- HfZr2Au6 intermetallic (C2/m): DFT (r2SCAN) average atomic basin volume of hafnium from Bader analysis 13.2 Å^3, average atomic basin volume of zirconium from Bader analysis 13.4 Å^3, average atomic basin volume of gold from Bader analysis 21.6 Å^3
- Sc4NIBr4 (C2/m): r2SCAN+rVV10 average atomic basin volume of scandium from Bader analysis 11.6 Å^3, average atomic basin volume of nitrogen from Bader analysis 16.5 Å^3, average atomic basin volume of iodine from Bader analysis 38.3 Å^3, average atomic basin volume of bromine from Bader analysis 31.9 Å^3
- Cs2RbTiCl6 (C2/m): r2SCAN+U+rVV10 average atomic basin volume of cesium from Bader analysis 40.6 Å^3, average atomic basin volume of rubidium from Bader analysis 25.9 Å^3, average atomic basin volume of titanium from Bader analysis 9.4 Å^3, average atomic basin volume of chlorine from Bader analysis 34.3 Å^3
- KAgThS3 (Cmcm): r2SCAN+rVV10 average atomic basin volume of potassium from Bader analysis 21.3 Å^3, average atomic basin volume of silver from Bader analysis 19.9 Å^3, average atomic basin volume of thorium from Bader analysis 20.6 Å^3, average atomic basin volume of sulfur from Bader analysis 30.6 Å^3
- CsCeSeF2 (Cmcm): r2SCAN+rVV10 average atomic basin volume of cesium from Bader analysis 35.9 Å^3, average atomic basin volume of cerium from Bader analysis 20.4 Å^3, average atomic basin volume of selenium from Bader analysis 39.8 Å^3, average atomic basin volume of fluorine from Bader analysis 17.6 Å^3
- zinc iron aluminum oxide Zn2FeAl3O8 (R-3m): r2SCAN+U average atomic basin volume of zinc from Bader analysis 10.4 Å^3, average atomic basin volume of iron from Bader analysis 7.4 Å^3, average atomic basin volume of aluminum from Bader analysis 3.2 Å^3, average atomic basin volume of oxygen from Bader analysis 12.4 Å^3
- strontium indium phosphide Sr3InP3 (Cmce): r2SCAN+rVV10 average atomic basin volume of strontium from Bader analysis 20.7 Å^3, average atomic basin volume of indium from Bader analysis 19.1 Å^3, average atomic basin volume of phosphorus from Bader analysis 39.0 Å^3
- yttrium manganese silicide YMn3Si2 (C2/m): DFT (r2SCAN) average atomic basin volume of yttrium from Bader analysis 15.7 Å^3, average atomic basin volume of manganese from Bader analysis 13.4 Å^3, average atomic basin volume of silicon from Bader analysis 20.9 Å^3
- yttrium gold telluride Y4AuTe (Pnma): DFT (r2SCAN) average atomic basin volume of yttrium from Bader analysis 21.4 Å^3, average atomic basin volume of gold from Bader analysis 39.1 Å^3, average atomic basin volume of tellurium from Bader analysis 40.5 Å^3
- Cs3Mn2Cl2F5 (I4/mmm): r2SCAN+U average atomic basin volume of cesium from Bader analysis 31.9 Å^3, average atomic basin volume of manganese from Bader analysis 11.0 Å^3, average atomic basin volume of chlorine from Bader analysis 31.5 Å^3, average atomic basin volume of fluorine from Bader analysis 15.0 Å^3
- PdAuBi4 intermetallic (P2_1/c): r2SCAN+rVV10 average atomic basin volume of palladium from Bader analysis 21.1 Å^3, average atomic basin volume of gold from Bader analysis 25.2 Å^3, average atomic basin volume of bismuth from Bader analysis 28.3 Å^3
- hafnium indium aluminum carbide Hf4InAlC2 (P-6m2): DFT (r2SCAN) average atomic basin volume of hafnium from Bader analysis 14.2 Å^3, average atomic basin volume of indium from Bader analysis 27.3 Å^3, average atomic basin volume of aluminum from Bader analysis 24.4 Å^3, average atomic basin volume of carbon from Bader analysis 14.0 Å^3